With ωB97X-D3(BJ), we obtain for gaseous IrH(CO)4⁻ (doublet, anion of: tetracarbonylhydridoiridium) a Hirshfeld spin population per carbonyl ligand (minimum value) of 0.03 and a highest Hirshfeld spin population among the CO ligands of 0.65.
Calculations on gaseous RuCl2(CO)3⁻ (doublet, anion of: tricarbonyldichlororuthenium) with ωB97X-D3(BJ) yield a Hirshfeld spin population per carbonyl ligand (minimum value) of 0.07 and a highest Hirshfeld spin population among the CO ligands of 0.14.
With ωB97X-D3(BJ), we obtain for gaseous RhBr(CO)2⁺ (doublet, cation of: bromodicarbonylrhodium) a Hirshfeld spin population per carbonyl ligand (minimum value) of 0.00 and a highest Hirshfeld spin population among the CO ligands of 0.02.
Calculations on gaseous FeBr(CO)3 (name: bromotricarbonyliron) with ωB97X-D3(BJ) (remark: a ground state's spin is unsure) yield a Hirshfeld spin population per carbonyl ligand (minimum value) of -0.06 and a highest Hirshfeld spin population among the CO ligands of -0.02.
With ωB97X-D3(BJ), we obtain for gaseous IrH(CO)4⁺ (doublet, cation of: tetracarbonylhydridoiridium) a Hirshfeld spin population per carbonyl ligand (minimum value) of 0.05 and a highest Hirshfeld spin population among the CO ligands of 0.09.
Calculations on gaseous Ru(C2H4)(CO)3⁻ (doublet, anion of: tricarbonyl(ethylene)ruthenium) with ωB97X-D3(BJ) yield a Hirshfeld spin population per carbonyl ligand (minimum value) of 0.09 and a highest Hirshfeld spin population among the CO ligands of 0.13.
Calculations on gaseous RuF(CO)2 (name: dicarbonylfluororuthenium) with ωB97X-D3(BJ) yield a Hirshfeld spin population per carbonyl ligand (minimum value) of -0.01 and a highest Hirshfeld spin population among the CO ligands of 0.01.
With ωB97X-D3(BJ), we obtain for gaseous FeH(CO)3⁺ (triplet, cation of: tricarbonylhydridoiron) a Hirshfeld spin population per carbonyl ligand (minimum value) of -0.04 and a highest Hirshfeld spin population among the CO ligands of 0.01.
Calculations on gaseous CoMe(CO)3⁻ (doublet, anion of: tricarbonyl(methyl)cobalt) with ωB97X-D3(BJ) yield a Hirshfeld spin population per carbonyl ligand (minimum value) of -0.03 and a highest Hirshfeld spin population among the CO ligands of -0.02.
With ωB97X-D3(BJ), we obtain for gaseous MnH(CO)5⁻ (doublet, anion of: pentacarbonylhydridomanganese) a Hirshfeld spin population per carbonyl ligand (minimum value) of 0.01 and a highest Hirshfeld spin population among the CO ligands of 0.45.
With ωB97X-D3(BJ), we obtain for gaseous Rh(SiH3)(CO)4⁻ (doublet, anion of: tetracarbonyl(silyl)rhodium) a Hirshfeld spin population per carbonyl ligand (minimum value) of 0.05 and a highest Hirshfeld spin population among the CO ligands of 0.50.
Calculations on gaseous Ru(C2H4)(CO)3⁺ (doublet, cation of: tricarbonyl(ethylene)ruthenium) with ωB97X-D3(BJ) yield a Hirshfeld spin population per carbonyl ligand (minimum value) of 0.00 and a highest Hirshfeld spin population among the CO ligands of 0.01.
Calculations on gaseous W(C2Me2)(CO)4⁻ (doublet, anion of: (2-butyne)tetracarbonyltungsten) with ωB97X-D3(BJ) yield a Hirshfeld spin population per carbonyl ligand (minimum value) of -0.02 and a highest Hirshfeld spin population among the CO ligands of 0.32.
With ωB97X-D3(BJ), we obtain for gaseous MoCl2(CO)3⁺ (doublet, cation of: tricarbonyldichloromolybdenum) a Hirshfeld spin population per carbonyl ligand (minimum value) of -0.01 and a highest Hirshfeld spin population among the CO ligands of 0.04.
With ωB97X-D3(BJ), we obtain for gaseous FeI(CO)4 (name: tetracarbonyliodoiron) a Hirshfeld spin population per carbonyl ligand (minimum value) of 0.00 and a highest Hirshfeld spin population among the CO ligands of 0.02.
Calculations on gaseous MoMe(CO)2⁻ (triplet, anion of: dicarbonyl(methyl)molybdenum) with ωB97X-D3(BJ) (remark: a ground state's spin is unsure) yield a Hirshfeld spin population per carbonyl ligand (minimum value) of 0.04 and a highest Hirshfeld spin population among the CO ligands of 0.10.